At the HSE06 level, Rb$_{2}$NiF$_{6}$ (space group Fm-3m) shows a calculated band gap of 4.42 eV.